Calculated properties

thermal ALD of CuAl2 on Al/Cu-terminated θ-CuAl2(101) from Cu(hfac)(cod), then Al(CH3)3, doses: 10 Pa for 2 s then 100 Pa for 10 s, with 5 s purges, cod: 1,5-cyclooctadiene, hfac: hexafluoroacetylacetonate; a mean-field microkinetic model on optB88-vdW//rev-vdW-DF2 (worse than guessing on published processes) (remark: this model missed its lab check; the precursor already loosens a ligand as it lands; the model has no sink for the precursor's carbon, so any that stays limits growth; saturation is unsure, as dense layers rebuild the surface; no growth of CuAl2, with solid C favoured; that may be false, as this functional puts deposition too far uphill; the co-reactant alone keeps depositing its own metal); net per-cycle Al growth at 300 °C: 0.00 atoms/nm²; net per-cycle Cu growth at 300 °C: 0.00 atoms/nm²; net per-cycle Al growth at 400 °C: 0.00 atoms/nm²; net per-cycle Cu growth at 400 °C: 0.00 atoms/nm²